Simulation summary

Formula	System	Method	Remark	Result
gaseous MoOF3	10 Pa in 100 Pa of N2	unimolecular rate theory on PBE0-D3(BJ)	the same calculation in ωB97M-V missed its lab check on main-group rates	upper bound on the total one-step unimolecular decomposition rate constant, as log10(k/s⁻¹), at 100 °C -45.5; upper bound on the total one-step unimolecular decomposition rate constant, as log10(k/s⁻¹), at 200 °C -32.5; upper bound on the total one-step unimolecular decomposition rate constant, as log10(k/s⁻¹), at 300 °C -24.1; upper bound on the total one-step unimolecular decomposition rate constant, as log10(k/s⁻¹), at 400 °C -18.3
gaseous Co(CH2CHCH2)(CO)3	10 Pa in 100 Pa of N2	unimolecular rate theory on r2SCAN-D4//PBE0-D3(BJ)	the same calculation in ωB97M-V missed its lab check on main-group rates	upper bound on the total one-step unimolecular decomposition rate constant, as log10(k/s⁻¹), at 100 °C -0.5; upper bound on the total one-step unimolecular decomposition rate constant, as log10(k/s⁻¹), at 200 °C 3.1; upper bound on the total one-step unimolecular decomposition rate constant, as log10(k/s⁻¹), at 300 °C 4.9; upper bound on the total one-step unimolecular decomposition rate constant, as log10(k/s⁻¹), at 400 °C 5.8; T at which k_uni,max = 0.01 s⁻¹ (upper bound, all one-step unimolecular decomposition channels) 70 °C
gaseous Mo(PhMe)2	10 Pa in 100 Pa of N2	unimolecular rate theory on ωB97M-V//PBE0-D3(BJ)	this method missed its lab check on main-group rates; unsure, as CCSD(T) disagrees	upper bound on the total one-step unimolecular decomposition rate constant, as log10(k/s⁻¹), at 100 °C -26.6; upper bound on the total one-step unimolecular decomposition rate constant, as log10(k/s⁻¹), at 200 °C -16.6; upper bound on the total one-step unimolecular decomposition rate constant, as log10(k/s⁻¹), at 300 °C -10.2; upper bound on the total one-step unimolecular decomposition rate constant, as log10(k/s⁻¹), at 400 °C -5.6; T at which k_uni,max = 0.01 s⁻¹ (upper bound, all one-step unimolecular decomposition channels) 510 °C
gaseous Ru(dmbd)(CO)3	10 Pa in 100 Pa of N2, dmbd: 2,3-dimethylbutadiene	unimolecular rate theory on ωB97M(2)//PBE0-D3(BJ)	the same calculation in ωB97M-V missed its lab check on main-group rates	upper bound on the total one-step unimolecular decomposition rate constant, as log10(k/s⁻¹), at 100 °C -6.2; upper bound on the total one-step unimolecular decomposition rate constant, as log10(k/s⁻¹), at 200 °C -1.0; upper bound on the total one-step unimolecular decomposition rate constant, as log10(k/s⁻¹), at 300 °C 2.4; upper bound on the total one-step unimolecular decomposition rate constant, as log10(k/s⁻¹), at 400 °C 4.8; T at which k_uni,max = 0.01 s⁻¹ (upper bound, all one-step unimolecular decomposition channels) 175 °C
gaseous Al(CH2CHCH2)Cl2	10 Pa in 100 Pa of N2	unimolecular rate theory on ωB97M-V//PBE0-D3(BJ)	this method missed its lab check on main-group rates	upper bound on the total one-step unimolecular decomposition rate constant, as log10(k/s⁻¹), at 100 °C -14.2; upper bound on the total one-step unimolecular decomposition rate constant, as log10(k/s⁻¹), at 200 °C -8.5; upper bound on the total one-step unimolecular decomposition rate constant, as log10(k/s⁻¹), at 300 °C -4.8; upper bound on the total one-step unimolecular decomposition rate constant, as log10(k/s⁻¹), at 400 °C -2.1; T at which k_uni,max = 0.01 s⁻¹ (upper bound, all one-step unimolecular decomposition channels) 405 °C
gaseous CH3C(CH3)O	10 Pa in 100 Pa of N2	unimolecular rate theory on r2SCAN-D4//PBE0-D3(BJ)	the same calculation in ωB97M-V missed its lab check on main-group rates; faster routes may be missing	upper bound on the total one-step unimolecular decomposition rate constant, as log10(k/s⁻¹), at 100 °C -26.8; upper bound on the total one-step unimolecular decomposition rate constant, as log10(k/s⁻¹), at 200 °C -17.2; upper bound on the total one-step unimolecular decomposition rate constant, as log10(k/s⁻¹), at 300 °C -11.0; upper bound on the total one-step unimolecular decomposition rate constant, as log10(k/s⁻¹), at 400 °C -6.8; T at which k_uni,max = 0.01 s⁻¹ (upper bound, all one-step unimolecular decomposition channels) 580 °C
gaseous MoO2	10 Pa in 100 Pa of N2	unimolecular rate theory on ωB97M-V//PBE0-D3(BJ)	this method missed its lab check on main-group rates	upper bound on the total one-step unimolecular decomposition rate constant, as log10(k/s⁻¹), at 100 °C -75.3; upper bound on the total one-step unimolecular decomposition rate constant, as log10(k/s⁻¹), at 200 °C -57.3; upper bound on the total one-step unimolecular decomposition rate constant, as log10(k/s⁻¹), at 300 °C -45.7; upper bound on the total one-step unimolecular decomposition rate constant, as log10(k/s⁻¹), at 400 °C -37.5
gaseous WOF2	10 Pa in 100 Pa of N2	unimolecular rate theory on PBE0-D3(BJ)	the same calculation in ωB97M-V missed its lab check on main-group rates; the fastest channel needs a change of spin, so may be far slower	upper bound on the total one-step unimolecular decomposition rate constant, as log10(k/s⁻¹), at 100 °C -63.8; upper bound on the total one-step unimolecular decomposition rate constant, as log10(k/s⁻¹), at 200 °C -47.5; upper bound on the total one-step unimolecular decomposition rate constant, as log10(k/s⁻¹), at 300 °C -37.0; upper bound on the total one-step unimolecular decomposition rate constant, as log10(k/s⁻¹), at 400 °C -29.7